ScMnBr5 in C2/c
functional: HISS
computed band gap: 4.59 eV

Mg2Hg2ZnSe5 in I-4m2
functional: HSE06
computed band gap: 1.33 eV

Ta4Ni in Fmmm
functional: TM
computed band gap: 0.00 eV

pyrite iridium(IV) oxide, P = 5 GPa
functional: PBEsol
computed band gap: 0.00 eV
measured: IrO2 (rutile, P42/mnm) at ambient pressure: band gap = 0 eV (metallic, no gap)

Sr3CdSb2O9 in P-3m1
functional: HSE06
computed band gap: 2.30 eV

LuTi2Ir2 in I4/mmm
functional: HSE12
computed band gap: 0.00 eV

Ti3PtS8 in P-3m1, on the lattice of Hf3PtS8
functional: r²SCAN+D3(BJ)
computed band gap: 0.46 eV

Ga5P2AsSb2 in I-4m2
functional: HSEsol
computed band gap: 0.96 eV

Mg4HgS2Te3 in Cm
functional: WC
computed band gap: 1.28 eV

XeC2O4F2 in C2/m
functional: DD-RSH-CAM
computed band gap: 8.17 eV

zinc tin trioxide in R32, using the ZnPbO3 cell parameters
functional: HSEsol
computed band gap: 2.76 eV
measured: ZnSnO3 (phase not stated): band gap = 3.5 eV (1e+20 carriers per cm³)

Ti2TaAlIr4Pt8 in Fmm2
functional: mBEEF
computed band gap: 0.00 eV